Simulation summary

| compound | space group | system | functional | remark | result |
|---|---|---|---|---|---|
| zinc-blende GaP | F-43m | N on P's site next to Te on P's site, charge +1, Cs symmetry, local vibrational mode: the 3rd highest of 3 | r²SCAN | - | harmonic wavenumber shift Δν for ¹⁵N-for-¹⁴N substitution at the defect's nitrogen atom -14.5 cm-1 |
| rocksalt magnesium oxide | - | substitutional titanium impurity at the magnesium site next to a substitutional boron impurity at the magnesium site (Ti_Mg–B_Mg), charge +1, C1 symmetry, local vibrational mode: the 3rd highest of 4, mostly of atoms other than the defect's B | r²SCAN | its lab check passed, but had no case like this | ¹¹B→¹⁰B isotope shift of the harmonic frequency for the defect's B atom 1.8 cm-1 |
| α-alumina | R-3c | substitutional carbon impurity at the aluminum site next to a substitutional carbon impurity at the aluminum site (C_Al–C_Al), charge +4, Ci symmetry, local vibrational mode: the 2nd highest of 6, shared by the defect's C and C | r²SCAN | its lab check passed, but had no case like this | harmonic vibrational frequency shift on substituting ¹³C for both ¹²C atoms of the defect -41.7 cm-1 |